When rhombohedral ordered Ge0.5Si0.5C (space group R3m, #160) is calculated with PET-OMAD-S (machine-learned potential), the volume is 11.5 Å³ per atom. When orthorhombic GaAl2PAs2 (space group Imm2, #44) is calculated with PET-OMAD-S (machine-learned potential), the volume is 22.0 Å³ per atom. When monoclinic TaNb3V2C6(100) surface (space group C2/m, #12) (13.8 Å thick layer) is calculated with LDA (remark: doubtful: it includes the strain energy of another functional's geometry), the surface energy is 3.55 J/m². We ran r2SCAN on trirutile-type MgBi2O6 and found that its bulk modulus is 141 GPa. When trigonal NbW2MoS8 (space group P3m1, #156) is calculated with r2SCAN+rVV10 (remark: doubtful), the density of states within about 0.4 eV of the Fermi level is 0.183 states/eV per atom. When tetragonal Pt5SbSi (space group P4/mmm, #123) is calculated with LDA, the lattice constant a is 3.930 Å and the lattice constant c is 7.128 Å. We ran PBE+D3 on trigonal MgGeN2(11-20) surface (space group P3m1, #156) (9.7 Å thick layer) and found that its electron affinity is 4.14 eV. We ran r2SCAN on orthorhombic TiSiGe(100) surface (space group Fdd2, #43) (6.1 Å thick layer) (remark: doubtful: it includes the strain energy of another functional's geometry) and found that its surface energy is 1.88 J/m². When orthorhombic Hf3C2N(010) surface (space group Immm, #71) (9.1 Å thick layer) is calculated with AM05, the computed band gap is 0.00 eV. We ran HSE06@PBE on tetragonal HfGeO4(100) surface (space group I-4m2, #119) (7.7 Å thick layer) and found that its computed smallest direct gap is 4.611 eV. We ran r2SCAN on a neutral W-on-Se antisite in a sheet of WSeTe (36-atom cell) (remark: doubtful) and found that its work function is 4.21 eV. When t-HfO2(100) surface (7.1 Å thick layer) is calculated with PBE, the ionization energy is 6.03 eV. We ran PBE0@PBE on the (100) surface of Ga2Al3P3As2 (space group Imm2) (5.9 Å film) and found that its computed smallest direct gap is 1.927 eV. We ran r2SCAN on a Fe substitutional on Ti (Fe_Ti) in orthorhombic SrCaTi2O6 (space group Cmcm, #63) (25% Fe-doped) and found that its net spin moment of the cell is 4 μB and its largest spin moment on one atom is 3.370 μB. We ran PBE on monoclinic ordered W0.4Mo0.6 (space group C2/m, #12) and found that its density of states within about 0.2 eV of the Fermi level is 0.547 states/eV per atom. We ran r2SCAN on a neutral Sb vacancy (site 4 of 4) in a sheet of Sb4AsTe4Br (20-atom cell) (remark: doubtful) and found that its work function is 4.97 eV. We ran r2SCAN+rVV10 on a 2D form of monoclinic Hf3S5Te (space group Cm, #8) (N = 2 layers) (remark: doubtful) and found that its electron affinity is 5.02 eV. When a Cu substitutional on Co (Cu_Co) in cubic Ta4Co2N (space group Fd-3m, #227) (1/8 substitution) is calculated with SevenNet-0 (machine-learned potential), the substitution energy is 0.37 eV. We ran r2SCAN+D3(BJ) on orthorhombic In2AlAsSb2 (space group Imm2, #44) (remark: doubtful: it includes the strain energy of another functional's geometry) and found that its formation energy is -0.27 eV per atom. We ran HSEsol on monoclinic ordered Hf0.5Zr0.5Cl4 (space group P2, #3) and found that its computed band gap is 4.87 eV. We ran r2SCAN on trigonal CdHgZnS3 (space group P3m1, #156) and found that its formation energy is -0.62 eV per atom. When orthorhombic NiIrSi2(100) surface (space group Pmn21, #31) (6.9 Å thick layer) is calculated with r2SCAN, the work function is 4.95 eV. When RbNaF2 (space group P4/mmm) is calculated with PBEsol, the formation energy is -2.55 eV per atom. We ran PBEsol on trigonal Sn3SeTe2 (space group P-3m1, #164) and found that its formation energy is -0.34 eV per atom.